Simulation summary

[r2SCAN + spin-orbit coupling] LaInO3 (P63/mmc), holes: thermopower at 900 K for a doping level of 1e+18 cm⁻³ = 904 uV/K, thermopower at 900 K for a doping level of 1e+19 cm⁻³ = 706 uV/K, thermopower at 900 K for a doping level of 1e+20 cm⁻³ = 507 uV/K, thermopower at 900 K for a doping level of 1e+21 cm⁻³ = 308 uV/K